First-principles data

[DD-PBE0 on HSE06 geometries] baddeleyite-type HfO2, Sr_Hf-W_Hf associate, charge -1, spin 1/2, about C1 symmetry, nucleus: Hf with 7 O at 2.03 to 2.24 Å, 3.55 Å from the atom with the most spin: N↑ − N↓ in the atom's Voronoi cell = 0.001 electrons
[PBEsol on HSE06 geometries] wurtzite GaN [P63mc, No. 186], Be_Ga-V_Ga associate, charge -2, spin 1, about C1 symmetry, nucleus: Be with 4 N at 1.76 to 1.82 Å, part of the defect, 1.76 Å from the atom with the most spin: isotropic part of the beryllium-9 hyperfine coupling tensor = 1.81 MHz, ⁹Be anisotropic hyperfine parameter b (A∥ = a + 2b) = -0.50 MHz, ⁹Be quadrupole coupling constant = 0.19 MHz, N↑ − N↓ in the atom's Voronoi cell = -0.002 electrons
[DD-r2SCAN] quartz (O2Si) [P3221, No. 154], Au_Si, energetically preferred configuration in each charge state (remark: depends on the cell's size; not checked against measurements): lowest eigenvalue of the elastic dipole tensor in charge state -1, with the Fermi level at the VBM (positive for lattice expansion) = -1.4 eV, elastic dipole P_mid (intermediate eigenvalue, positive for outward expansion of the crystal), charge -1, EF = VBM = 10.0 eV, highest principal component of the elastic dipole tensor, P_max (charge state -1, Fermi level at the valence band maximum, positive for expansion of the host) = 22.5 eV
[HISS] alpha-Al2O3 [R-3c], interstitial Pt, net spin 0 μB at charge +4 and 1 μB at charge +3 (remark: the same atoms are lower as another defect; an unsure charge correction; such values missed their lab check): Franck–Condon shift dFC in charge state +4, from the geometry of charge state +3 = 1.86 eV, S (q = +4, from the q = +3 geometry) = 23, effective phonon energy ħΩ in charge state +4, along the +4/+3 configuration coordinate = 74 meV, Franck–Condon shift dFC in charge state +3, from the geometry of charge state +4 = 1.94 eV, S (q = +3, from the q = +4 geometry) = 27, effective phonon energy ħΩ in charge state +3, along the +4/+3 configuration coordinate = 68 meV
[HSE06 ΔSCF on r2SCAN+rVV10 geometries] ZrO2(-111) (monoclinic, clean surface), Ta atom (in C12H29N3Ta; bonded to 3 N, and to O of the surface) of reacted Ta(NtBu)(NEt2)3 (split into C12H29N3Ta (on O and Zr) and C4H10N (on Zr)), at a coverage of 0.56/nm² (remark: its lab check passed, but had no case like this; its calibration, in a metal, may not carry over; other products may be lower; less sure for a transition metal in a compound): Ta 4f7/2 binding energy (referenced to the vacuum level of the adsorbate-free surface, calibrated to one measured line) = 29.95 eV
[transition-state theory on ωB97M-V//r2SCAN+rVV10 with a CCSD(T) cluster correction] H-covered Si(001)-2×1, reaction SiCl4(g) + H* → SiCl3* + HCl(g) (exchange with a surface group; the two bonds swap partners) at a surface Si atom, 2.36 nm² cell (remark: not checked against measurements; another reaction may be faster): log₁₀ of the rate of crossing the barrier from the gas, per free site, in s⁻¹, at p = 1 Torr and T = 400 °C = -11.8, log₁₀ of the rate of crossing the barrier from the gas, per free site, in s⁻¹, at p = 1 Torr and T = 600 °C = -8.5, log₁₀ of the rate of crossing the barrier from the gas, per free site, in s⁻¹, at p = 1 Torr and T = 800 °C = -6.3, log₁₀ of the rate of crossing the barrier from the gas, per free site, in s⁻¹, at p = 1 Torr and T = 1000 °C = -4.8, log₁₀ of the first-order rate constant for reaction from the adsorbed state, in s⁻¹, at 400 °C = -3.5, log₁₀ of the first-order rate constant for reaction from the adsorbed state, in s⁻¹, at 600 °C = 0.3